We ran DFT (r2SCAN) on K<sub>3</sub>GaTe<sub>3</sub> (P2<sub>1</sub>/c) and found that its enthalpy of formation is -1.1 eV atom⁻¹.
When spinel ZnAl<sub>2</sub>Se<sub>4</sub>(311) surface is calculated with DFT (r2SCAN), the surface energy γ is 0.5 J/m².